LiBH$_4$ in P4$_2$/nmc by r2SCAN+D4 => atomic volume 7.5 Å3/atom
Fe$_2$SbO$_6$ in C2/m by r2SCAN => atomic volume 11.5 Å3/atom
CsCoTiO4 in Pmmn by r2SCAN+rVV10 => atomic volume 14.3 Å3/atom
Ca$_5$SbAs$_2$ in I4/mcm by PBE => atomic volume 28.4 Å3/atom
Zr2TiW3 in Cmcm by PBE => atomic volume 18.6 Å3/atom
AgBI4 in P-42c by r2SCAN+rVV10 => atomic volume 36.5 Å3/atom
TaVN$_3$ in Pnma by r2SCAN => atomic volume 9.1 Å3/atom
KRhF$_7$ in C2/m by r2SCAN => atomic volume 15.0 Å3/atom